Calculated properties

Crystal	Space group	System	Method	Remark	Result	experimental value
HgZnSSe	#17	substitutional tellurium impurity at the selenium site (Te_Se), 25% Te-doped	hybrid DFT (HSE06)	-	calculated maximum gap around the Fermi energy 0.894 eV; calculated occupied-unoccupied gap 0.894 eV	-
Ca2ZnO3	#36	substitutional sulfur impurity at the oxygen site (S_O) (4-fold site), 1-in-24 replacement	hybrid DFT (HSE06)	-	calculated maximum gap around the Fermi energy 3.531 eV; calculated occupied-unoccupied gap 3.531 eV	-
La4CoCl5	#12	neutral interstitial chlorine (Cl_i), 30 atoms per supercell	DFT (r2SCAN)	-	calculated maximum gap around the Fermi energy 0.339 eV; calculated occupied-unoccupied gap 0.000 eV	-
BaPbOsO6	#149	neutral interstitial lead (Pb_i), 27 atoms per supercell	hybrid DFT (HSE06)	-	calculated maximum gap around the Fermi energy 1.222 eV; calculated occupied-unoccupied gap 1.222 eV; net μ_spin per cell 2 μ_B; highest spin magnetic moment among all atomic sites 0.545 μ_B	-
K2Hg2SO3Cl4	P21/m	-	DFT (PBEsol)	-	calculated maximum gap around the Fermi energy 2.288 eV; calculated occupied-unoccupied gap 2.288 eV	-
Na2ScSbTe4	#10	substitutional lead impurity at the antimony site (Pb_Sb), 1-in-4 replacement	hybrid DFT (HSE06)	-	calculated maximum gap around the Fermi energy 1.456 eV; calculated occupied-unoccupied gap 0.000 eV	-
CaSc2SiN4	#63	substitutional sulfur impurity at the nitrogen site (S_N) (next to 1 Si), 1-in-16 replacement	r2SCAN+rVV10	-	calculated maximum gap around the Fermi energy 1.625 eV; calculated occupied-unoccupied gap 0.000 eV	-
BaNiO3	#186	-	DSH	-	calculated maximum gap around the Fermi energy 4.268 eV; calculated occupied-unoccupied gap 4.268 eV	-
alpha-PbO	P4/nmm	Ag substituting for Pb, 6.25% Ag	PBEsol+D3	doubtful	calculated maximum gap around the Fermi energy 0.476 eV	undoped PbO (tetragonal, P4/nmm): band gap 1.9 eV (indirect)
WMoSTe3	#156	neutral sulfur-on-tellurium antisite defect (S_Te) (site 6 of 6), 48 atoms per supercell	PBE0	-	calculated maximum gap around the Fermi energy 1.115 eV; calculated occupied-unoccupied gap 1.115 eV	-
KN2O2SF5	#11	substitutional chlorine impurity at the sulfur site (Cl_S), 1-in-4 replacement	rVV10	doubtful	calculated maximum gap around the Fermi energy 1.503 eV	-
AuInTe2	-	neutral gold vacancy (V_Au) in a sheet, 32 atoms per supercell	hybrid DFT (HSE06)	-	calculated maximum gap around the Fermi energy 1.208 eV; calculated occupied-unoccupied gap 1.208 eV; net μ_spin per cell 1 μ_B; highest spin magnetic moment among all atomic sites 0.299 μ_B	-
MgZnSe2	#31	substitutional aluminum impurity at the zinc site (Al_Zn), 12.5% Al-doped	DFT (PBEsol)	-	calculated maximum gap around the Fermi energy 1.742 eV; calculated occupied-unoccupied gap 0.000 eV	-
LiH2AsOF6	#74	substitutional magnesium impurity at the lithium site (Mg_Li), 1-in-4 replacement	DD-RSH-CAM	doubtful	calculated maximum gap around the Fermi energy 5.574 eV	-
Ga8Se5S3	#156	-	DFT-LDA	-	calculated maximum gap around the Fermi energy 0.893 eV; calculated occupied-unoccupied gap 0.893 eV	-
wurtzstannite Cu2ZnGeS4	-	-	MN12-SX	-	calculated maximum gap around the Fermi energy 1.577 eV; calculated occupied-unoccupied gap 1.577 eV	band gap 2.25 eV (wurtz-stannite, direct)